Calculations on the reaction Si-H* + SiH2(NHtBu)2 → Si-SiH2(NHtBu)* + tBuNH2 (ligand exchange on a hydrogen-ended surface) on Si(100)-2×1 fully terminated by H–Si–Si–H dimers (periodic cell with a 1.18 nm² cross section) with r2SCAN+rVV10 yield a zero-point correction to the adsorption energy before reaction of 0.00 eV and a zero-point correction to the reaction energy (from the separated reactants to the separated products) of 0.08 eV.
With r2SCAN+rVV10, we obtain for the reaction Zr-O-H* + TiCl4 → Zr-O-TiCl3* + HCl (next cycle's ligand exchange; following O-H* + ZrCl4 → O-ZrCl3* + HCl and then O-ZrCl3* + H2O → O-ZrCl2(OH)* + HCl and then O-ZrCl2(OH)* + H2O → O-ZrCl(OH)2* + HCl and then O-ZrCl(OH)2* + H2O → O-Zr(OH)3* + HCl; the grafted Zr is bonded to one O and one OH of the surface) on α-cristobalite SiO$_{2}$(101) with a single-silanol surface concentration of 4.9 × 10¹⁴ cm⁻² (periodic cell with a 1.63 nm² cross section) a zero-point correction to the adsorption energy before reaction of 0.01 eV.